Computed values

Within HSE06, Ga5Cd3Mg (Fmm2, orthorhombic) is found to have a mean atomic volume of 20.0 Å³ per atom. Within LDA, a neutral N vacancy (next to 1 B) in Ga2BN3 (Imm2) (30-atom cell) (remark: doubtful: the moment doesn't fit the electron count, so bands are partly filled on this k-mesh) is found to have a calculated largest gap near EF of 2.102 eV and a calculated HOMO-LUMO gap of 0.000 eV.